DFT results

## Nb3Cu2(112) surface [I4/mmm]
DFT (r2SCAN) results
surface energy: 2.2 J/m²

## Sr2YAg5S6 [C2/m], (001) surface
DFT (r2SCAN) results
surface energy: 0.5 J/m²

## HfZrO [P21/c], (011) surface
DFT (r2SCAN) results
surface energy: 1.8 J/m²

## Bi2ZrO5(010) surface [Pnma]
DFT (r2SCAN) results
surface energy: 0.6 J/m²

## Lu2Ir3B6(131) surface [Cmmm]
DFT (r2SCAN) results
surface energy: 2.3 J/m²

## SrCu7P8N16(102) surface [I-4]
DFT (r2SCAN) results
surface energy: 0.5 J/m²

## ScNi5(11-22) surface [P6/mmm]
DFT (r2SCAN) results
surface energy: 2.3 J/m²

## ZrZnGa2(100) surface [P4/mmm]
DFT (r2SCAN) results
surface energy: 1.4 J/m²